Calculated properties

| compound | case | theory | remark | result |
|---|---|---|---|---|
| Si(001)-(2×1):H surface with SB steps of the rebonded type, bare only at the reaction site | reaction SiH4(g) → SiH3* + H* (dissociative adsorption) at the two atoms of the upper terrace's last dimer (bare Si and bare Si), lateral cell area of 4.73 nm² | r2SCAN+rVV10 | - | TS distance between the two Si atoms that become bonded 2.93 Å; TS distance between the H and Si atoms that become bonded 1.64 Å; TS bond length of the Si–H bond that is cleaved 1.66 Å; lower bound on the imaginary vibrational wavenumber of the transition state 150 cm⁻¹ |
| step-and-terrace 4H-SiC(000-1) surface, H-covered, with a step height of one bilayer | reaction SiHCl(g) + H* → SiH2Cl* (insertion in a surface bond) at a surface Si atom at a step's edge, lateral cell area of 2.62 nm² | r2SCAN+rVV10 | - | TS distance between the two Si atoms that become bonded 2.43 Å; TS distance between the Si and H atoms that become bonded 1.58 Å; TS bond length of the Si–H bond that is cleaved 1.94 Å; lower bound on the imaginary vibrational wavenumber of the transition state 456 cm⁻¹ |
| H-precovered Si0.5Ge0.5(001)-(2×1), reaction site excepted, under −2.0% epitaxial strain to match Si | reaction SiHCl3(g) → SiHCl2* + Cl* (dissociative adsorption) at the two atoms of one dimer (bare Si and bare Si), lateral cell area of 2.36 nm² | r2SCAN+rVV10 | one random arrangement of the alloy | TS distance between the two Si atoms that become bonded 3.06 Å; TS distance between the Cl and Si atoms that become bonded 2.42 Å; TS bond length of the Si–Cl bond that is cleaved 2.16 Å; lower bound on the imaginary vibrational wavenumber of the transition state 99 cm⁻¹ |
| H-precovered Si0.75Ge0.25(001)-(2×1), reaction site excepted, under −1.0% epitaxial strain to match Si | reaction SiH2Cl2(g) → SiH2Cl* + Cl* (dissociative adsorption) at the two atoms of one dimer (bare Si and bare Si), lateral cell area of 2.36 nm² | r2SCAN+rVV10 | one random arrangement of the alloy | TS distance between the two Si atoms that become bonded 2.99 Å; TS distance between the Cl and Si atoms that become bonded 2.38 Å; TS bond length of the Si–Cl bond that is cleaved 2.18 Å; lower bound on the imaginary vibrational wavenumber of the transition state 63 cm⁻¹ |